Calculated properties

Formula  Case  Theory  Remark  Result
a-In-Ga-O (cation ratio In:Ga = 1:5)  Ga atom (bonded to 4 O; to 5 O without the defect; 2.64 Å from the defect) at an O vacancy with two H 4.0 and 5.8 Å away (charge +2; as one H on metal and a hydroxyl; the missing O was bonded to 3 Ga; the metals nearest to the vacant site are Ga at 2.1 Å, Ga at 2.2 Å, Ga at 2.6 Å, Ga at 2.8 Å and Ga at 3.0 Å)  r2SCAN  such values missed their lab check; a learned potential made the glass; includes a lasting rearrangement of the glass  ⁷¹Ga quadrupolar coupling constant C_Q 23.4 MHz; EFG tensor asymmetry 0.56
amorphous Ga-Zn oxide (Ga:Zn = 1:1)  Ga atom (bonded to 4 O; 3.49 Å from the defect) at an O vacancy holding one H (charge -1; as H on metal; the missing O was bonded to 2 Ga and 1 Zn; nearest metals Ga at 1.9 Å, Zn at 2.1 Å, Ga at 2.6 Å, Zn at 3.0 Å and Zn at 3.1 Å)  HSE06 on r2SCAN geometries  such values missed their lab check; a learned potential made the glass; metals trap two of the electrons  ⁷¹Ga quadrupolar coupling constant C_Q 17.4 MHz
amorphous Ga2O3  Ga atom (bonded to 4 O; 3.45 Å from the defect) at an O vacancy with one H 2.5 Å away (charge -1; as H on metal; the missing O was bonded to 3 Ga; the metals nearest to the vacant site are Ga at 1.1 Å, Ga at 1.6 Å, Ga at 2.5 Å, Ga at 3.1 Å and Ga at 3.4 Å)  r2SCAN  such values missed their lab check; a learned potential made the glass; metals trap two of the electrons  ⁷¹Ga quadrupolar coupling constant C_Q 26.4 MHz; EFG tensor asymmetry 0.84
a-Ga-Zn-O (cation ratio Ga:Zn = 1:2)  Ga atom (neighbours O at 1.83, 1.84, 2.00 and 2.18 Å; H at 1.63 Å; nearest metal Ga at 2.93 Å; 1.63 Å from the defect) at an O vacancy holding two H (charge 0; as two H on metals; the missing O was bonded to 2 Ga and 1 Zn; nearest metals Zn at 1.7 Å, Ga at 2.3 Å, Ga at 2.3 Å, Zn at 3.4 Å and Ga at 3.4 Å)  LAK on r2SCAN geometries  such values missed their lab check; a learned potential made the glass  ⁷¹Ga quadrupolar coupling constant C_Q 20.4 MHz; EFG tensor asymmetry 0.80
a-InGaZnO (In:Ga:Zn = 1:4:1)  Ga atom (bonded to 4 O; 3.23 Å from the defect) at an O vacancy (charge +2; the missing O was bonded to 1 In and 2 Ga; nearest metals Ga at 2.6 Å, In at 2.6 Å, Ga at 2.8 Å, Ga at 3.0 Å and Ga at 3.2 Å)  LAK on r2SCAN geometries  such values missed their lab check; a learned potential made the glass  ⁷¹Ga quadrupolar coupling constant C_Q -11.1 MHz
a-Ga-Zn-O (cation ratio Ga:Zn = 2:1)  Ga atom (bonded to 4 O; 2.88 Å from the defect) at interstitial H (charge -1; as H on metal; nearest metals Zn at 1.6 Å, Ga at 1.9 Å, Ga at 2.9 Å, Ga at 2.9 Å and Ga at 3.0 Å)  r2SCAN  such values missed their lab check; a learned potential made the glass; usually not the lowest form at this charge; the sign means little, as η is near 1  ⁷¹Ga quadrupolar coupling constant C_Q -15.1 MHz; EFG tensor asymmetry 0.91
amorphous InGaZnO4  Ga atom (with a share of the trapped electrons; neighbours O at 1.89, 1.92 and 2.00 Å; nearest metal Zn at 2.60 Å; 1.37 Å from the defect) at an O vacancy holding one H (charge -1; as H on metal; the missing O was bonded to 2 Ga and 1 Zn; nearest metals Ga at 1.4 Å, Zn at 1.9 Å, Ga at 2.3 Å, Ga at 3.0 Å and Zn at 3.4 Å)  r2SCAN  such values missed their lab check; a learned potential made the glass; it may ionize in a larger cell; metals trap two of the electrons, and in HSE06 such forms are almost never as stable as charge +1  ⁷¹Ga quadrupolar coupling constant C_Q -18.4 MHz; EFG tensor asymmetry 0.39
a-Ga-Zn-O (cation ratio Ga:Zn = 5:1)  Ga atom (bonded to 5 O at 1.85 to 2.07 Å) (the higher in coupling of 2 such), defect-free, quenched sample 6  r2SCAN with semicore states  such values missed their lab check; a learned potential made the glass; the sign means little, as η is near 1  ⁷¹Ga quadrupolar coupling constant C_Q 8.0 MHz
a-In-Ga-O (cation ratio In:Ga = 1:2)  Ga atom (bonded to 5 O; 3.50 Å from the defect) at interstitial H (charge -1; as H on metal; nearest metals Ga at 1.8 Å, In at 2.1 Å, In at 2.4 Å, In at 3.3 Å and Ga at 3.5 Å)  LAK on r2SCAN geometries  such values missed their lab check; a learned potential made the glass; usually not the lowest form at this charge; includes a lasting rearrangement of the glass  ⁷¹Ga quadrupolar coupling constant C_Q 14.8 MHz
a-InGaZnO (In:Ga:Zn = 1:3:2)  Ga atom (bonded to 4 O at 1.83 to 1.86 Å), defect-free, quenched sample 6  r2SCAN with semicore states  such values missed their lab check; a learned potential made the glass  ⁷¹Ga quadrupolar coupling constant C_Q 7.4 MHz
amorphous In-Ga-Zn oxide (In:Ga:Zn = 2:3:1)  Ga atom (bonded to 4 O; to 5 O without the defect; 3.49 Å from the defect) at an O vacancy (charge +2; the missing O was bonded to 2 In and 2 Ga; nearest metals Ga at 2.1 Å, In at 2.3 Å, Ga at 2.4 Å, In at 2.7 Å and Ga at 3.3 Å)  r2SCAN  such values missed their lab check; a learned potential made the glass  ⁷¹Ga quadrupolar coupling constant C_Q -11.9 MHz; EFG tensor asymmetry 0.62